DFT results

Formula; Symmetry; Method; Hole conductivity effective mass (directional harmonic mean) [m₀]
MgZnSe₂; P3m1; GLLB-SC; 0.417